First-principles data

ordered In₀.₇₅Ga₀.₂₅Se, sheet, under an in-plane biaxial strain of +1% / HSE06@PBE / electron affinity (EA) 4.07 eV
SnNBr, sheet / DFT (LDA) / electron affinity (EA) 4.94 eV
ordered Hf₀.₅Zr₀.₅S₂, sheet, under an in-plane biaxial strain of +6% / DFT-r2SCAN / electron affinity (EA) 4.97 eV
ordered GeS₀.₅Se₀.₅, sheet / LAK (remark: doubtful) / electron affinity (EA) 2.87 eV
GeSSe, sheet / DFT-r2SCAN (remark: doubtful) / electron affinity (EA) 5.56 eV
InBiPBr, sheet, +4% biaxial strain in its plane / MS2 (remark: doubtful) / electron affinity (EA) 5.09 eV
HfSnN2Cl2, sheet / revTPSS (remark: doubtful) / electron affinity (EA) 4.76 eV
Ba2SnGeTe4, sheet / HSE06@PBE (remark: doubtful) / electron affinity (EA) 2.96 eV